Calculations on the AlBrI⁻ + Br dissociation channel of electron attachment to an isolated AlBr2I molecule with ωB97M-V//ωB97X-D3(BJ) (remark: not checked against measurements) yield a thermochemical threshold Eth(0 K) of 1.45 eV. Calculations on the gas-phase DEA reaction TeO2 + e⁻ → TeO + O⁻ with PBE0-D3(BJ)//ωB97X-D3(BJ) (remark: not checked against measurements) yield a thermochemical threshold Eth(0 K) of 2.14 eV. Calculations on the gas-phase dissociative ionization e⁻ + tBuNHNH2 → CH3C(CH2)(CH3)NHNH2⁺ (rearranged) + H + 2 e⁻ (parent molecule: tert-butylhydrazine) with ωB97M-V//ωB97X-D3(BJ) yield a thermochemical threshold Eth(0 K) of 8.95 eV. Calculations on the gas-phase ion-pair formation e⁻ + In(OMe)2 → In(OMe)⁺ + OCH3⁻ + e⁻ with ωB97M-V//ωB97X-D3(BJ) (remark: not checked against measurements) yield a thermochemical threshold Eth(0 K) of 7.85 eV.